Simulation summary

Compound; Space group; measured; Functional; Result
BiBr3; R-3; -; DFT-LDA; "GH 7.25 GPa; Hill Young's modulus EH 18.90 GPa; elastic stiffness coefficient c11 24.52 GPa; elastic stiffness coefficient c12 11.98 GPa; elastic stiffness coefficient c13 10.78 GPa; elastic stiffness coefficient c33 28.24 GPa"
Ge4Nb2Si2Ta; P1; -; PET-OMAD-S (machine-learned potential); "GH 110.5 GPa; Hill Young's modulus EH 268.3 GPa; maximum zone-centre vibrational frequency of the computational cell 343.1 1/cm; energy of mixing ΔE_mix (reference states: TaNb2Ge6 and TaNb2Si6, both in space group C222) 12.21 meV atom⁻¹; Voigt-Reuss-Hill Poisson ratio ν_VRH 0.214; longitudinal sound velocity vl (polycrystalline) 5.952 km s⁻¹"
Cr3Si2Ti3; R32; -; MACE-MPA-0 (machine-learned potential); "GH 101.4 GPa; Hill Young's modulus EH 257.2 GPa; maximum zone-centre vibrational frequency of the computational cell 339.6 1/cm; energy of mixing ΔE_mix (reference states: Ti3Si and Cr3Si, both in space group Pm-3n) -44.09 meV atom⁻¹; Voigt-Reuss-Hill Poisson ratio ν_VRH 0.268; longitudinal sound velocity vl (polycrystalline) 7.548 km s⁻¹"
Cd4SSeTe2; I-4; -; SevenNet-l3i5 (machine-learned potential); "GH 13.06 GPa; Hill Young's modulus EH 35.32 GPa; maximum zone-centre vibrational frequency of the computational cell 233.5 1/cm; energy of mixing ΔE_mix (reference states: Cd2SeTe and Cd2STe, both in space group I-42d) 0.554 meV atom⁻¹; Voigt-Reuss-Hill Poisson ratio ν_VRH 0.353; longitudinal sound velocity vl (polycrystalline) 3.288 km s⁻¹"
Au11BaZn; C2/m; -; PET-OMat-S (machine-learned potential); "GH 10.82 GPa; Hill Young's modulus EH 31.28 GPa; Voigt-Reuss-Hill Poisson ratio ν_VRH 0.446"
α-O2Te; -; shear modulus 19 GPa (paratellurite, 298 K, isotropic average), Young's modulus 45 GPa, C11 55.7 GPa (tetragonal, single crystal, 298 K), C12 48.6 GPa, C13 21.8 GPa (single crystal), C33 105.5 GPa (paratellurite); DFT (PBEsol); "GH 29.04 GPa; Hill Young's modulus EH 71.48 GPa; elastic stiffness coefficient c11 58.65 GPa; elastic stiffness coefficient c12 43.34 GPa; elastic stiffness coefficient c13 20.53 GPa; elastic stiffness coefficient c33 117.2 GPa"
Sr2Ag; Pnma; -; PET-OMAD-S (machine-learned potential); "GH 8.47 GPa; Hill Young's modulus EH 22.14 GPa; Voigt-Reuss-Hill Poisson ratio ν_VRH 0.307; longitudinal sound velocity vl (polycrystalline) 2.661 km s⁻¹; shear sound speed (polycrystalline) 1.405 km s⁻¹; Debye temperature from elastic constants 140.9 K"
Pd6TiZr; P63/mmc; -; SevenNet-l3i5 (machine-learned potential); "GH 49.41 GPa; Hill Young's modulus EH 135.1 GPa; elastic stiffness coefficient c11 249.4 GPa; elastic stiffness coefficient c12 133.7 GPa; elastic stiffness coefficient c13 124.8 GPa; elastic stiffness coefficient c33 259.0 GPa"
BiLaY; P4/nmm; -; PET-MAD-S 1.6 (machine-learned potential); "GH 28.01 GPa; Hill Young's modulus EH 72.28 GPa; elastic stiffness coefficient c11 86.69 GPa; elastic stiffness coefficient c12 53.00 GPa; elastic stiffness coefficient c13 30.24 GPa; elastic stiffness coefficient c33 116.4 GPa"
AsFe5Sb3; Imm2; -; PET-OMat-S (machine-learned potential); "GH 46.96 GPa; Hill Young's modulus EH 120.2 GPa; maximum zone-centre vibrational frequency of the computational cell 278.5 1/cm; energy of mixing ΔE_mix (reference states: Fe5Sb4 and Fe5As4, both in space group Imm2) 22.93 meV atom⁻¹; Voigt-Reuss-Hill Poisson ratio ν_VRH 0.279; longitudinal sound velocity vl (polycrystalline) 4.304 km s⁻¹"
Fe2Ni6Pd; C2/m; -; EAM (force field); "GH 60.29 GPa; Hill Young's modulus EH 160.1 GPa; Voigt-Reuss-Hill Poisson ratio ν_VRH 0.328; longitudinal sound velocity vl (polycrystalline) 5.086 km s⁻¹; shear sound speed (polycrystalline) 2.573 km s⁻¹; Debye temperature from elastic constants 379.9 K"
CoSbTe; P21/c; -; MACE-MPA-0 (machine-learned potential); "GH 58.20 GPa; Hill Young's modulus EH 145.7 GPa; maximum zone-centre vibrational frequency of the computational cell 245.3 1/cm; Voigt-Reuss-Hill Poisson ratio ν_VRH 0.252; longitudinal sound velocity vl (polycrystalline) 4.668 km s⁻¹; shear sound speed (polycrystalline) 2.687 km s⁻¹"
CNbTi; R3m; -; SevenNet-l3i5 (machine-learned potential); "GH 57.49 GPa; Hill Young's modulus EH 150.8 GPa; elastic stiffness coefficient c11 245.7 GPa; elastic stiffness coefficient c12 92.64 GPa; elastic stiffness coefficient c13 82.87 GPa; elastic stiffness coefficient c33 200.2 GPa"
Na2LiTeF; P4/mmm; -; PET-MAD-S 1.6 (machine-learned potential); "GH 28.88 GPa; Hill Young's modulus EH 68.66 GPa; Voigt-Reuss-Hill Poisson ratio ν_VRH 0.189; longitudinal sound velocity vl (polycrystalline) 4.575 km s⁻¹; shear sound speed (polycrystalline) 2.834 km s⁻¹; Debye temperature from elastic constants 352.2 K"
Co3Fe12Ni; Pm-3m; -; EAM (force field); "GH 72.20 GPa; Hill Young's modulus EH 190.3 GPa; maximum zone-centre vibrational frequency of the computational cell 316.1 1/cm; energy of mixing ΔE_mix (reference states: Fe3Co and Fe3Ni, both in space group Fm-3m) 0.076 meV atom⁻¹; Voigt-Reuss-Hill Poisson ratio ν_VRH 0.318; longitudinal sound velocity vl (polycrystalline) 5.773 km s⁻¹"
HgSeTe2Zn2; Pm; -; DFT (PBEsol); "GH 20.29 GPa; Hill Young's modulus EH 53.65 GPa; Voigt-Reuss-Hill Poisson ratio ν_VRH 0.322"